First-principles data

Calculations on the (305)[010] symmetric tilt grain boundary in C11b MoSi$_2$ with PBEsol + Landauer transport (remark: the same calculation in r2SCAN missed its lab check on pure metals' clean boundaries; a lower structure may exist; sensitive to the cell, as the crystal has few channels) yield an AR of 11.3 fΩ m², an average probability of electron reflection of 62.7 % and a Landauer conductance per unit cross-sectional area of 0.05571 ×10¹⁵ S/m². With PBEsol ΔSCF on r2SCAN+rVV10 geometries, we obtain for a C atom (in C2H6N; bonded to 3 H and N; one of 2 alike) of reacted ZrCp(NMe2)3 (split into C9H17N2Zr (on O) and C2H6N (on Si)) on dried a-SiO$_2$ slab with a free OH coverage of 1.4 nm⁻² and strained Si exposed at the surface (areal coverage of 0.69 per square nanometer) (remark: its lab check passed, but had no case like this; one small patch, and a learned potential made the glass; the surface is metastable, as it has a lower form; other products may be lower) a C 1s BE (vs. E$_{vac}$ of the adsorbate-free surface, one-point calibration to experiment) of 291.05 eV. Calculations on an O atom (bonded to 3 In and 1 Ga; 3.15 Å from the defect) at an O vacancy holding two H (charge 0; as two H on metals; the missing O was bonded to 1 In and 2 Ga; nearest metals Ga at 2.0 Å, Ga at 2.0 Å, In at 2.4 Å, Zn at 2.9 Å and Zn at 3.0 Å) in amorphous-phase InGaZnO$_4$ with r2SCAN (remark: such values missed their lab check; a learned potential made the glass) yield a ¹⁷O NMR quadrupolar coupling parameter C_Q of 2.60 MHz and a η$_Q$ of 0.34. Calculations on randomly placed interstitial H atoms in WSi2 [I4/mmm] (12.2 per 100 lattice sites) with PBEsol yield a typical d$_{NN}$(H–H) of 2.85 Å, a typical nearest-neighbor distance from H to W of 1.86 Å, a typical nearest-neighbor distance from H to Si of 1.78 Å, a typical d$_{NN}$(W–W) of 3.21 Å, a typical nearest-neighbor distance from W to Si of 2.57 Å and a typical d$_{NN}$(Si–Si) of 2.56 Å. With transition-state theory with Eckart tunneling on ωB97M-V//ωB97X-D3(BJ), we obtain for the gas-phase protolysis Si(CH3)3(N(CH3)2) + N2H4 → Si(CH3)3(NHNH2) + HN(CH3)2 (remark: this method missed its lab check on rates) a log₁₀ of the rate coefficient in cm³ molecule⁻¹ s⁻¹ at 100 °C in the high-pressure limit of -33.1, a log₁₀ of the rate coefficient in cm³ molecule⁻¹ s⁻¹ at 200 °C in the high-pressure limit of -29.3, a log₁₀ of the rate coefficient in cm³ molecule⁻¹ s⁻¹ at 300 °C in the high-pressure limit of -26.9 and a log₁₀ of the rate coefficient in cm³ molecule⁻¹ s⁻¹ at 400 °C in the high-pressure limit of -25.1. With r2SCAN, we obtain for H_i defect in amorphous Ga-Zn oxide, cation ratio Ga:Zn = 1:2 (q = -1, O–H group with O–Ga = 1.86 Å, O–Zn = 2.17, 2.28 Å, H···O = 1.63 Å to the next O) (remark: a learned potential made the glass; this method's wavenumbers just missed their lab check) a harmonic vibrational frequency of the O-H stretch of 3136 cm-1, a d(O–H) of 0.993 Å and a Bader atomic charge of H of 0.62 e. Calculations on a surface Ru atom (bonded to 2 H and 9 Ru, and to Br of the adsorbate; level with the adsorbate-free surface's top heavy atom; one of 3 alike) beside reacted Br2 (split into 2 × Br (on Ru)) on H-covered Ru(0001) (θ = 1 ML, fcc sites) (areal coverage of 0.99 per square nanometer) with r2SCAN+rVV10 (remark: other products may be lower) yield a shortest Ru–H bond of 1.88 Å, a length of the longest ruthenium–hydrogen bond of 1.89 Å, a length of the shortest ruthenium–ruthenium bond of 2.61 Å, a length of the longest ruthenium–ruthenium bond of 2.76 Å and a Ru(surface)-Br(adsorbate) bond distance of 2.57 Å. With r2SCAN, we obtain for ordered Si-for-N substitution (1 per 8 N sites) in aluminium nitride [P6$_3$mc] (wurtzite, charge-neutral Al$_8$N$_7$Si supercell, space group P3m1, (10-10)[-12-10] shear, other stress components relaxed) an Al-N bond length (most elongated bond of this type) under a shear strain of 0% of 1.953 Å, an Al-N bond length (most elongated bond of this type) under a shear strain of 1.4% of 1.960 Å, an Al-N bond length (most elongated bond of this type) under a shear strain of 3.5% of 1.970 Å, an Al-N bond length (most elongated bond of this type) under a shear strain of 7% of 1.986 Å, an Al-N bond length (most elongated bond of this type) under a shear strain of 10.5% of 2.001 Å and an Al-N bond length (most elongated bond of this type) under a shear strain of 14% of 2.016 Å. With LDA on r2SCAN+rVV10 geometries, we obtain for a free-standing θ-Al$_2$O$_3$(001) slab (C2/m) with 6 cation layers (hkl for a 11.8 × 2.9 × 5.6 Å cell, 2×1 in-plane cell, +2 HF per face per 34 Å²) (remark: not checked against measurements; sensitive to the arrangement of H) an abs. face-to-face vacuum-level offset of 0.00 eV. Calculations on the N self-interstitial in beta-trisilicon tetranitride (total magnetization (μB): 1 for q = +2, 0 for q = +1) with HISS (remark: such values missed their lab check) yield an energy of the effective phonon mode at charge +2, 1D configuration coordinate for the +2/+1 transition of 42 meV, a Franck–Condon shift d$_{FC}$ in charge state +1, from the geometry of charge state +2 of 1.39 eV, a Huang–Rhys S of the final charge state +1 after a vertical transition at the geometry of charge state +2 of 21, an energy of the effective phonon mode at charge +1, 1D configuration coordinate for the +2/+1 transition of 60 meV and a free-to-bound emission linewidth at 0 K (electron capture in charge state +2) of 0.46 eV. With HISS, we obtain for O-site vacancy in 1:2 In:Ga amorphous oxide (cation atomic ratio) (180-atom model no. 4) (remark: a learned potential made the glass; not checked against measurements; corrected for the glass's own relaxation) a macroscopic migration barrier, highest saddle on the easiest long-range path minus deepest-site energy, q = +2 of 1.58 eV. With RPBE, we obtain for S at the Cu(111)/Al-terminated wurtzite AlN(0001) coincidence interface (0.72 nm² of interface per solute atom, surface cell ratio 13:9, relative rotation 13.9°, residual AlN strain -2.2% / -2.2%) (remark: the same calculation in r2SCAN missed its lab check; an idealized interface, with no sites tried inside the AlN; the conductor would break within itself first) a change in Griffith work of interfacial separation per solute atom (Rice-Wang, negative if embrittling), solute on the copper fracture surface of -0.78 eV.